{"compound": "pair of neutral Cu and Bi atoms in vacuum", "system": "lowest electronic state found, classical scattering, repulsive part of the potential, vs. center-of-mass energy", "method": "scalar-relativistic PBE0", "remark": "not checked against measurements", "momentum-transfer cross section (at 100 eV) [Å²]": 4.75, "momentum-transfer cross section (at 300 eV) [Å²]": 3.09, "momentum-transfer cross section (at 1000 eV) [Å²]": 1.74, "momentum-transfer cross section (at 3000 eV) [Å²]": 0.966}
{"compound": "an isolated pair of neutral H and Te atoms", "system": "lowest electronic state found, classical scattering by the repulsive part of the potential, by centre-of-mass energy", "method": "scalar-relativistic Hartree-Fock", "remark": "not checked against measurements", "momentum-transfer cross section (at 100 eV) [Å²]": 1.23, "momentum-transfer cross section (at 300 eV) [Å²]": 0.563, "momentum-transfer cross section (at 1000 eV) [Å²]": 0.208, "momentum-transfer cross section (at 3000 eV) [Å²]": 0.0668}
{"compound": "pair of neutral Cr and Au atoms in vacuum", "system": "lowest electronic state found, classical scattering, repulsive part of the potential, vs. center-of-mass energy", "method": "scalar-relativistic r2SCAN", "remark": "not checked against measurements", "momentum-transfer cross section (at 100 eV) [Å²]": 4.38, "momentum-transfer cross section (at 300 eV) [Å²]": 2.78, "momentum-transfer cross section (at 1000 eV) [Å²]": 1.59, "momentum-transfer cross section (at 3000 eV) [Å²]": 0.869}
{"compound": "pair of neutral Zr and Pb atoms in vacuum", "system": "lowest electronic state found, classical scattering, repulsive part of the potential, vs. center-of-mass energy", "method": "scalar-relativistic PBE0", "remark": "not checked against measurements", "momentum-transfer cross section (at 100 eV) [Å²]": 5.75, "momentum-transfer cross section (at 300 eV) [Å²]": 3.64, "momentum-transfer cross section (at 1000 eV) [Å²]": 2.07, "momentum-transfer cross section (at 3000 eV) [Å²]": 1.15}
{"compound": "isolated neutral Pt–Pt atom pair", "system": "lowest electronic state found, classical scattering, repulsive part of the potential, vs. center-of-mass energy", "method": "scalar-relativistic r2SCAN", "remark": "not checked against measurements", "momentum-transfer cross section (at 100 eV) [Å²]": 5.55, "momentum-transfer cross section (at 300 eV) [Å²]": 3.77, "momentum-transfer cross section (at 1000 eV) [Å²]": 2.28, "momentum-transfer cross section (at 3000 eV) [Å²]": 1.34}
{"compound": "pair of neutral Al and I atoms in vacuum", "system": "lowest electronic state found, classical scattering, repulsive part of the potential, vs. center-of-mass energy", "method": "scalar-relativistic MP2", "remark": "not checked against measurements", "momentum-transfer cross section (at 100 eV) [Å²]": 4.18, "momentum-transfer cross section (at 300 eV) [Å²]": 2.42}
{"compound": "an isolated pair of neutral Na and Tc atoms", "system": "lowest electronic state found, classical scattering by the repulsive part of the potential, by centre-of-mass energy", "method": "scalar-relativistic r2SCAN", "remark": "not checked against measurements", "momentum-transfer cross section (at 100 eV) [Å²]": 3.43, "momentum-transfer cross section (at 300 eV) [Å²]": 1.94, "momentum-transfer cross section (at 1000 eV) [Å²]": 0.960, "momentum-transfer cross section (at 3000 eV) [Å²]": 0.453}
{"compound": "pair of neutral Al and Cs atoms in vacuum", "system": "lowest electronic state found, classical scattering, repulsive part of the potential, vs. center-of-mass energy", "method": "scalar-relativistic r2SCAN", "remark": "not checked against measurements", "momentum-transfer cross section (at 100 eV) [Å²]": 4.59, "momentum-transfer cross section (at 300 eV) [Å²]": 2.53, "momentum-transfer cross section (at 1000 eV) [Å²]": 1.25, "momentum-transfer cross section (at 3000 eV) [Å²]": 0.584}
{"compound": "pair of neutral Ar and Nb atoms in vacuum", "system": "lowest electronic state found, classical scattering, repulsive part of the potential, vs. center-of-mass energy", "method": "scalar-relativistic Hartree-Fock", "remark": "not checked against measurements", "momentum-transfer cross section (at 100 eV) [Å²]": 4.30, "momentum-transfer cross section (at 300 eV) [Å²]": 2.52, "momentum-transfer cross section (at 1000 eV) [Å²]": 1.25, "momentum-transfer cross section (at 3000 eV) [Å²]": 0.599}
{"compound": "pair of neutral Ar and Kr atoms in vacuum", "system": "lowest electronic state found, classical scattering, repulsive part of the potential, vs. center-of-mass energy", "method": "scalar-relativistic Hartree-Fock", "remark": "the same calculation in r2SCAN missed its lab check on noble gases' repulsion below 80 eV", "momentum-transfer cross section (at 100 eV) [Å²]": 4.55, "momentum-transfer cross section (at 300 eV) [Å²]": 2.53, "momentum-transfer cross section (at 1000 eV) [Å²]": 1.18, "momentum-transfer cross section (at 3000 eV) [Å²]": 0.563}
{"compound": "pair of neutral Br and Bi atoms in vacuum", "system": "lowest electronic state found, classical scattering, repulsive part of the potential, vs. center-of-mass energy", "method": "scalar-relativistic ωB97M-V", "remark": "not checked against measurements", "momentum-transfer cross section (at 100 eV) [Å²]": 5.52, "momentum-transfer cross section (at 300 eV) [Å²]": 3.50, "momentum-transfer cross section (at 1000 eV) [Å²]": 1.98, "momentum-transfer cross section (at 3000 eV) [Å²]": 1.08}
{"compound": "pair of neutral Zr and Pt atoms in vacuum", "system": "lowest electronic state found, classical scattering, repulsive part of the potential, vs. center-of-mass energy", "method": "scalar-relativistic Hartree-Fock", "remark": "not checked against measurements", "momentum-transfer cross section (at 100 eV) [Å²]": 4.98, "momentum-transfer cross section (at 300 eV) [Å²]": 3.33, "momentum-transfer cross section (at 1000 eV) [Å²]": 1.97, "momentum-transfer cross section (at 3000 eV) [Å²]": 1.09}
{"compound": "pair of neutral Mg and La atoms in vacuum", "system": "lowest electronic state found, classical scattering, repulsive part of the potential, vs. center-of-mass energy", "method": "scalar-relativistic ωB97M-V", "remark": "not checked against measurements", "momentum-transfer cross section (at 100 eV) [Å²]": 4.33, "momentum-transfer cross section (at 300 eV) [Å²]": 2.36, "momentum-transfer cross section (at 1000 eV) [Å²]": 1.18, "momentum-transfer cross section (at 3000 eV) [Å²]": 0.556}
{"compound": "pair of neutral Ag and Cd atoms in vacuum", "system": "lowest electronic state found, classical scattering, repulsive part of the potential, vs. center-of-mass energy", "method": "scalar-relativistic CCSD(T)", "remark": "not checked against measurements; less sure, as one determinant describes the pair poorly", "momentum-transfer cross section (at 100 eV) [Å²]": 5.40, "momentum-transfer cross section (at 300 eV) [Å²]": 3.46}
{"compound": "pair of neutral Y and Pt atoms in vacuum", "system": "lowest electronic state found, classical scattering, repulsive part of the potential, vs. center-of-mass energy", "method": "scalar-relativistic CCSD(T)", "remark": "not checked against measurements", "momentum-transfer cross section (at 100 eV) [Å²]": 4.95, "momentum-transfer cross section (at 300 eV) [Å²]": 3.32}
{"compound": "an isolated pair of neutral Nb and La atoms", "system": "lowest electronic state found, classical scattering by the repulsive part of the potential, by centre-of-mass energy", "method": "scalar-relativistic MP2", "remark": "not checked against measurements; less sure, as one determinant describes the pair poorly; far from CCSD(T), as second order isn't enough", "momentum-transfer cross section (at 100 eV) [Å²]": 5.37, "momentum-transfer cross section (at 300 eV) [Å²]": 3.50, "momentum-transfer cross section (at 1000 eV) [Å²]": 1.94, "momentum-transfer cross section (at 3000 eV) [Å²]": 1.05}
{"compound": "pair of neutral Co and Rh atoms in vacuum", "system": "lowest electronic state found, classical scattering, repulsive part of the potential, vs. center-of-mass energy", "method": "scalar-relativistic LDA", "remark": "not checked against measurements", "momentum-transfer cross section (at 100 eV) [Å²]": 3.67, "momentum-transfer cross section (at 300 eV) [Å²]": 2.39, "momentum-transfer cross section (at 1000 eV) [Å²]": 1.37, "momentum-transfer cross section (at 3000 eV) [Å²]": 0.747}
{"compound": "an isolated pair of neutral Sn and Sb atoms", "system": "lowest electronic state found, classical scattering by the repulsive part of the potential, by centre-of-mass energy", "method": "scalar-relativistic LDA", "remark": "not checked against measurements", "momentum-transfer cross section (at 100 eV) [Å²]": 5.47, "momentum-transfer cross section (at 300 eV) [Å²]": 3.61, "momentum-transfer cross section (at 1000 eV) [Å²]": 2.06, "momentum-transfer cross section (at 3000 eV) [Å²]": 1.11}
{"compound": "pair of neutral O and Sr atoms in vacuum", "system": "lowest electronic state found, classical scattering, repulsive part of the potential, vs. center-of-mass energy", "method": "scalar-relativistic r2SCAN", "remark": "not checked against measurements", "momentum-transfer cross section (at 100 eV) [Å²]": 2.61, "momentum-transfer cross section (at 300 eV) [Å²]": 1.60, "momentum-transfer cross section (at 1000 eV) [Å²]": 0.770, "momentum-transfer cross section (at 3000 eV) [Å²]": 0.341}
{"compound": "pair of neutral Zr and La atoms in vacuum", "system": "lowest electronic state found, classical scattering, repulsive part of the potential, vs. center-of-mass energy", "method": "scalar-relativistic CCSD(T)", "remark": "not checked against measurements", "momentum-transfer cross section (at 100 eV) [Å²]": 5.61, "momentum-transfer cross section (at 300 eV) [Å²]": 3.57, "momentum-transfer cross section (at 1000 eV) [Å²]": 1.94, "momentum-transfer cross section (at 3000 eV) [Å²]": 1.04}
{"compound": "an isolated pair of neutral Ti and Pd atoms", "system": "lowest electronic state found, classical scattering by the repulsive part of the potential, by centre-of-mass energy", "method": "scalar-relativistic MP2", "remark": "not checked against measurements; far from CCSD(T), as second order isn't enough", "momentum-transfer cross section (at 100 eV) [Å²]": 3.78, "momentum-transfer cross section (at 300 eV) [Å²]": 2.42, "momentum-transfer cross section (at 1000 eV) [Å²]": 1.36, "momentum-transfer cross section (at 3000 eV) [Å²]": 0.702}
{"compound": "pair of neutral Ar and Pt atoms in vacuum", "system": "lowest electronic state found, classical scattering, repulsive part of the potential, vs. center-of-mass energy", "method": "scalar-relativistic r2SCAN", "remark": "not checked against measurements", "momentum-transfer cross section (at 100 eV) [Å²]": 4.19, "momentum-transfer cross section (at 300 eV) [Å²]": 2.65, "momentum-transfer cross section (at 1000 eV) [Å²]": 1.47, "momentum-transfer cross section (at 3000 eV) [Å²]": 0.761}
{"compound": "pair of neutral Tc and Cs atoms in vacuum", "system": "lowest electronic state found, classical scattering, repulsive part of the potential, vs. center-of-mass energy", "method": "scalar-relativistic ωB97M-V", "remark": "not checked against measurements", "momentum-transfer cross section (at 100 eV) [Å²]": 5.54, "momentum-transfer cross section (at 300 eV) [Å²]": 3.56, "momentum-transfer cross section (at 1000 eV) [Å²]": 1.97, "momentum-transfer cross section (at 3000 eV) [Å²]": 1.07}
{"compound": "pair of neutral He and Al atoms in vacuum", "system": "lowest electronic state found, classical scattering, repulsive part of the potential, vs. center-of-mass energy", "method": "scalar-relativistic CCSD(T)", "remark": "not checked against measurements", "momentum-transfer cross section (at 100 eV) [Å²]": 1.11, "momentum-transfer cross section (at 300 eV) [Å²]": 0.451, "momentum-transfer cross section (at 1000 eV) [Å²]": 0.133, "momentum-transfer cross section (at 3000 eV) [Å²]": 0.0380}